Simulation summary

Cu2ScO4 in I41/a by PBEsol => transverse speed of sound in a polycrystal 3.195 km/s, elastic Debye temperature 501.1 K
Na2TlInBr4 in Imma by PET-MAD-S 1.6 (machine-learned potential) => transverse speed of sound in a polycrystal 1.447 km/s, elastic Debye temperature 152.5 K
GaAlPSb in Pmc21 by SG4 => transverse speed of sound in a polycrystal 2.862 km/s, elastic Debye temperature 328.7 K
Al4B3Sb7 in Imm2 by PBEsol => transverse speed of sound in a polycrystal 2.876 km/s, elastic Debye temperature 329.7 K
AgSn2Se3 in C2/c by MACE-MPA-0 (machine-learned potential) => transverse speed of sound in a polycrystal 1.708 km/s, elastic Debye temperature 195.4 K
V2RbS2O in P4/mmm by r2SCAN => transverse speed of sound in a polycrystal 3.172 km/s, elastic Debye temperature 393.1 K
MoFe3B4 in P-1 by MACE-MPA-0 (machine-learned potential) => transverse speed of sound in a polycrystal 4.175 km/s, elastic Debye temperature 676.4 K
CsBH2F2 in P1 by SevenNet-l3i5 (machine-learned potential) => transverse speed of sound in a polycrystal 1.281 km/s, elastic Debye temperature 161.0 K
La2MgSrO5 in Immm by PBEsol => transverse speed of sound in a polycrystal 2.639 km/s, elastic Debye temperature 359.2 K
CaCdAs in C2/m by r2SCAN => transverse speed of sound in a polycrystal 2.316 km/s, elastic Debye temperature 260.0 K
Cu3Pd5 in I4mm, keeping the Ag5Cu3 lattice by r2SCAN (remark: doubtful) => transverse speed of sound in a polycrystal 1.853 km/s, elastic Debye temperature 250.6 K
La2SbSe in Imma by SevenNet-0 (machine-learned potential) => transverse speed of sound in a polycrystal 1.815 km/s, elastic Debye temperature 191.2 K
Sn2FeSrGe in I4mm by PBEsol => transverse speed of sound in a polycrystal 1.953 km/s, elastic Debye temperature 231.4 K
Ti2BiNaO6 in C2/c by PBEsol => transverse speed of sound in a polycrystal 2.196 km/s, elastic Debye temperature 294.6 K
RuTi2 in P-3m1 by r2SCAN => transverse speed of sound in a polycrystal 3.242 km/s, elastic Debye temperature 435.8 K
AlCo4Hf3 in R-3m by PBEsol => transverse speed of sound in a polycrystal 2.602 km/s, elastic Debye temperature 356.4 K
PbCdF4 in P4/mmm by r2SCAN (remark: doubtful: two programs disagree under PBEsol) => transverse speed of sound in a polycrystal 1.943 km/s, elastic Debye temperature 264.0 K
Pb2SnSTe2 in C2/m, C2/m ordering by PET-OMat-S (machine-learned potential) => transverse speed of sound in a polycrystal 1.685 km/s, elastic Debye temperature 176.7 K
CdMgB4 in Cm by PET-MAD-S 1.6 (machine-learned potential) => transverse speed of sound in a polycrystal 4.148 km/s, elastic Debye temperature 632.5 K
RuP in Immm by r2SCAN => transverse speed of sound in a polycrystal 2.477 km/s, elastic Debye temperature 349.3 K
Hf2ZrBaO7 in C2 by PBEsol => transverse speed of sound in a polycrystal 2.903 km/s, elastic Debye temperature 410.0 K
Be5STe4 in Imm2 by PBEsol => transverse speed of sound in a polycrystal 3.028 km/s, elastic Debye temperature 365.5 K
Zn2Cr4CAs in P-3m1 by PBEsol => transverse speed of sound in a polycrystal 3.542 km/s, elastic Debye temperature 514.3 K
CaRbSbBr6 in P-31m by PET-OMat-S (machine-learned potential) => transverse speed of sound in a polycrystal 1.153 km/s, elastic Debye temperature 112.8 K